surface reaction Ir(CH$_2$CHCH$_2$)(CO)$_3$_ads → Ir(CO)$_3$_ads + CH$_2$CHCH$_2$_ads on Ir(211) with a H precoverage of 5.5 × 10¹⁴ atoms/cm², in-plane cell area 1.82 nm² / harmonic transition-state theory on RPBE//rev-vdW-DF2 (remark: the barrier may be far too high, as the path may not begin at the reactant's lowest pose; may be too fast, as any rise to the separated fragments isn't counted) / log10 γ (reaction probability per gas-phase collision with the surface, no blocking by the layer, 300 °C) -4.9
bulk SiGe (F-43m) in which 1.56% of the silicon sites are occupied by oxygen (impurity density 3.7×10²⁰ cm⁻³), ordered alloy, periodic array of neutral dopants, at the undoped r2SCAN lattice, lowest competing form, site symmetry mm2 / DFT-r2SCAN (remark: not checked against measurements) / energy above the most stable configuration (3m site symmetry) 0.03 eV / average O nearest-neighbor distance 2.343 Å / minimum nearest-neighbor bond length d$_{min}$ of O 1.899 Å / maximum nearest-neighbor (NN) distance d$_{max}$ of O 2.788 Å / O offset from the regular lattice position 0.69 Å
β-Si$_3$N$_4$ (space group P6$_3$/m, no. 176), C$_{\mathrm{Si}}$ center, net spin moment: 0 μB for charge -2, 1 μB for charge -3 / HISS (remark: one charge is never the lowest (negative U); such values missed their lab check) / reorganization energy in charge state -2, from the optimized geometry of charge state -3 1.96 eV
OH-terminated α-cristobalite SiO$_2$(101) with 4.9 single Si-OH groups per nm², band of the antisymmetric deformation of CH3 bonded to Si (4 modes per cell) at the reacting site after the step O-H* + SiMe3(OEt) → O-SiMe2(OEt)* + CH4, in-plane cell area of 1.6 nm² / r²SCAN+rVV10 (remark: such values missed their lab check in r2SCAN+rVV10; the product may have lower forms) / harmonic vibrational frequency (intensity-weighted average) 1445 cm⁻¹ / harmonic wavenumber after deuteration (H → D) 1042 cm⁻¹
bare Co(0001) slab, F atom (bonded to 3 Co of the surface; one of 2 alike) of reacted SF4 (split into F2S (on Co) and 2 × F (on Co)), adsorption density 1.19 nm⁻² / PBEsol ΔSCF on r²SCAN+rVV10 geometries (remark: its lab check passed, but had no case like this; other products may be lower) / E$_B$(F 1s) (E$_F$ = 0, calibrated to one experimental line) 683.84 eV
indium zinc oxide (amorphous, 1 In per 5 Zn), Zn atom (bonded to 5 O; to 4 O without the defect; 3.94 Å from the defect) at interstitial H (charge -1; as a hydroxyl; nearest metals Zn at 2.3 Å, Zn at 2.3 Å, Zn at 2.6 Å, In at 2.6 Å and In at 2.6 Å) / DFT-r2SCAN (remark: such values missed their lab check; a learned potential made the glass; metals trap two of the electrons, and in HSE06 such forms are almost never as stable as charge +1) / ⁶⁷Zn NQCC (C_Q) 24.4 MHz / asymmetry parameter of the nuclear quadrupole interaction 0.61
gallium zinc oxide (amorphous, 1 Ga per 1 Zn), O atom (bonded to 2 Ga and 1 Zn; 3.17 Å from the defect) at interstitial H (charge -1; as a hydroxyl; nearest metals Zn at 2.3 Å, Zn at 2.5 Å, Zn at 2.6 Å, Zn at 2.6 Å and Ga at 2.8 Å) / DFT-r2SCAN (remark: not checked against measurements; a learned potential made the glass; metals trap two of the electrons; without the cell's charged background, about 0.2 eV higher per unit of positive charge; with the core hole its sign may differ) / O 1s binding energy shift without final-state effects, relative to the O average in the defect-free film 0.20 eV / initial-state O 1s core-level shift (CLS) from the same atom's binding energy in the pristine structure -0.19 eV
baddeleyite-type HfO$_2$, Sr$_{\mathrm{Hf}}$–Ti$_{\mathrm{Hf}}$, charge -1, spin 1/2, about C1 symmetry, nucleus: O with 1 O at 2.12 Å and 3 Hf at 2.13 to 2.20 Å, with the most spin / PBEsol on HSE06 geometries (remark: this charge is never the stable one) / ¹⁷O hyperfine coupling (A$_{xx}$ + A$_{yy}$ + A$_{zz}$)/3 -48.4 MHz / ¹⁷O anisotropic hfi parameter (A∥ − a)/2 -80.3 MHz / nuclear quadrupole coupling constant of ¹⁷O -6.99 MHz / spin density integrated over the atom's Voronoi cell 0.505 electrons
unpassivated Ge(111)-2×2 surface with germanium adatoms, reaction SiHCl3(g) → SiCl3* + H* (dissociative adsorption; SiCl3 goes to the Ge rest atom and H to the Ge adatom) at an adatom and the nearest rest atom (bare Ge and bare Ge), A = 1.66 nm² per surface cell / r²SCAN+rVV10 / transition-state interatomic distance of the Si–Ge bond made in the reaction 2.48 Å / transition-state interatomic distance of the H–Ge bond made in the reaction 2.31 Å / d(Si–H) at the TS (bond cleaved) 1.55 Å / minimum possible magnitude of the imaginary frequency at the saddle point 35 cm⁻¹
gas-phase product complex W((CH$_3$)$_3$CNH)Cl$_5$·HCl from the protonolysis WCl$_6$ + (CH$_3$)$_3$CNH$_2$, spin-zero state / PBE0-D3(BJ)//ωB97X-D3(BJ) (remark: not checked against measurements) / relative enthalpy at 298 K (vs. separated reactants) 24.2 kJ/mol
amorphous In-Ga oxide (In:Ga = 1:2), O atom (bonded to 1 In and 2 Ga at 1.82 to 2.14 Å), defect-free, quenched sample 7 / r²SCAN with semicore states (remark: such values missed their lab check; a learned potential made the glass) / C_Q(¹⁷O) 4.29 MHz
wurtzite GaN (space group P6$_3$mc, no. 186), Mn$_{\mathrm{Ga}}$–F$_{\mathrm{i}}$, charge +2, spin 1/2, about Cs symmetry, nucleus: F with 2 Ga at 1.91 Å and 1 N at 2.04 Å, part of the defect, 3.1 Å from the atom with the most spin / DFT-HSE06 (remark: may be spin-contaminated; in a test radical the isotropic part was over 25% off the all-electron value) / principal value of A(¹⁹F) with the smallest magnitude -186 MHz / principal value of A(¹⁹F) with the second-largest magnitude -189 MHz / largest-magnitude ¹⁹F HFC tensor principal component -505 MHz / core spin-polarization component of the ¹⁹F isotropic HFCC 74.6 MHz
gallium zinc oxide (amorphous, 2 Ga per 1 Zn), O atom (bonded to 2 Ga and 1 Zn; 3.35 Å from the defect) at interstitial H (charge +1; as a hydroxyl; nearest metals Ga at 2.5 Å, Ga at 2.6 Å, Ga at 2.7 Å, Zn at 2.9 Å and Ga at 2.9 Å) / HSE06 on r²SCAN geometries (remark: such values missed their lab check; a learned potential made the glass; includes a lasting rearrangement of the glass) / C_Q(¹⁷O) 5.39 MHz
fluorinated monoclinic HfO2(-111), with 18.3 F per nm², reaction Hf* + 4 F* + 3 Hacac(g) → Hf vacancy + HfF(acac)3(g) + 3 HF(g) at a top Hf atom (originally bonded to 6 F; already out on the surface, 6.3 Å from its lattice site), in a rebuilt form of the surface, 1.31 nm² cell / r²SCAN+rVV10 (remark: this method missed its lab check on which materials etch; the surface has many rebuilt forms, and lower ones may exist; the surface is metastable, as it has a lower form) / overall ΔE per removed atom 2.28 eV
CH3C(CH2)N adsorbed on Al/Cu-terminated θ-CuAl2(101) / r²SCAN+rVV10//rev-vdW-DF2 (remark: the same calculation in rev-vdW-DF2 missed its lab check) / E$_{form}$ (ref. CH$_4$(g), NH$_3$(g), H$_2$(g)) 2.70 eV
an extra O atom in amorphous W50Si20N30, in one cell, at the highest saddle of the easiest endless path, with nearby atoms W 1.90, W 2.00, W 2.08 Å away, without zero-point energy / PBEsol on rescaled r²SCAN geometries (remark: not checked against measurements; an unconverged hop may be higher; for H in metallic glasses such barriers are mostly above the measured ones; a learned potential made the glass) / overall activation barrier per atom for permeation from triplet O$_2$ in the gas phase -0.86 eV / E$_a$ for diffusion 2.78 eV
a-InGaZnO (In:Ga:Zn = 1:3:2), O atom (of a hydroxyl; neighbours Zn at 1.95 Å (which has 5 O), In at 2.10 Å (6 O); H at 0.983 Å; 0.98 Å from the defect) at interstitial H (charge +1; as a hydroxyl; nearest metals Zn at 2.3 Å, In at 2.6 Å, Ga at 2.8 Å, Zn at 2.9 Å and Ga at 2.9 Å) / LAK on r²SCAN geometries (remark: such values missed their lab check; a learned potential made the glass; includes a lasting rearrangement of the glass; the sign means little, as η is near 1) / C_Q(¹⁷O) 5.89 MHz / asymmetry parameter of the nuclear quadrupole interaction 0.98
Ti(C$_6$H$_6$)$_2$(ads) → Ti(C$_6$H$_6$)(ads) + C$_6$H$_6$(ads) on Si-terminated TiSi$_2$(111) (C54 phase) precovered with 3.9×10¹⁴ N(CH$_3$)$_2$ per cm², in-plane cell area 1.82 nm² / RPBE//rev-vdW-DF2 (remark: the barrier may be too high, as the path starts above the reactants' lowest state; the layer rearranges into a higher form than its reference, and a lower one may exist; the search may have missed a lower arrangement of the layer; DFT didn't follow the whole path; the reactant is unbound in this method, so this means little) / E$_{TS}$ − E$_{IS}$, with the adsorbed reactant as initial state 3.59 eV
Se-doped cubic BN (F-43m) with 1.56% of the N sites substituted (1.3×10²¹ cm⁻³), periodically repeated neutral dopants, lattice constants fixed at the undoped r2SCAN values, no SOC / TASK on r²SCAN geometries (remark: not checked against measurements) / penetration of the Fermi level into the rigid conduction band of the undoped host filled with as many electrons 0.508 eV / DOS at the Fermi level in the rigid-band approximation (undoped host, same electron density) 4.1e+21 per eV per cm³
(001) SnF$_4$ surface, top Sn atom (originally bonded to 6 F) carrying 2 C2H5 (the surface has 2 F fewer), surface area of 1.65 nm² per cell / r²SCAN+rVV10 (remark: a state may be metastable) / Bader atomic charge of Sn 2.30 e / summed ligand Bader charge -0.31 e / outward displacement of the Sn atom 0.37 Å / smallest bond length linking the tin atom to the surface 2.05 Å / residual coordination number of the Sn atom to the surface 3
one Cl atom on free-standing monolayer h-BN with a four-atom hole (one N and its three neighbours) whose 6 rim atoms are replaced by O, permeation TS / r²SCAN+rVV10 / max. harmonic vib. freq. of the guest (frozen host) 233 cm⁻¹ / harmonic vib. freq. of the guest (2nd highest, frozen host) 222 cm⁻¹ / harmonic vibrational frequency of the guest, 3rd highest, sheet atoms fixed, negative = imaginary -114 cm⁻¹
product complex of the gas-phase ligand exchange Hf(N(CH3)2)4 + Si2H6 → HfH(N(CH3)2)3 + CH3N(CH3)SiH2SiH3, spin-zero state / ωB97M-V//ωB97X-D3(BJ) (remark: not checked against measurements) / relative enthalpy at 298 K (vs. separated reactants) -3.4 kJ/mol
beta-Ga2O3 (space group C2/m), vacancy of Ga next to interstitial H, on the Ga site with 4 O neighbours at a mean 1.84 Å, net spin 2 μB at charge 0 and 1 μB at charge -1, in a metastable form at charge 0 / DFT-r2SCAN (remark: one charge is never the lowest (negative U); the spin is unsure; such energies were too low in their lab check) / vertical emission energy for recombination of a conduction band electron with the defect in charge state 0 1.62 eV
B4C (space group Cm), Te on C's site, on the 2a site with 6 B neighbours at a mean 1.74 Å / DFT-HSE06 (remark: the host's gap may be too narrow) / E(+2/0) - E$_{VBM}$ 2.11 eV / E$_{CBM}$ - E(+2/0) 1.69 eV / E(0/-2) - E$_{VBM}$ 2.76 eV / E$_{CBM}$ - E(0/-2) 1.05 eV